Calculated properties

Q: What does DFT-PBE give for V substituting for W in a sheet of WS2 (25% V)?
A: The theoretical widest gap in the density of states around EF is 1.493 eV and the theoretical ε(lowest unoccupied) − ε(highest occupied) is 0.000 eV.

Task: estimate the DFT-r2SCAN result for K2WBr5Cl (space group I4mm) (remark: doubtful).
Answer: electronic density of states near the Fermi level (within about 0.4 eV) 0.773 states/eV per atom

Q: What does DFT-PBEsol give for a thin film exposing the (100) face of ordered Ti0.5Zr0.5 (t_film ≈ 8 Å, surface ∥ parent {11-20}_hex, Ga replacing the outermost Ti)?
A: The net magnetization is 0.1 μB per atom.

Q: What does DFT-PBE give for the (010) facet of ordered Sn0.5Ge0.5O2 (space group Cmmm) (9.8-Å-thick slab)?
A: The IP is 7.4 eV.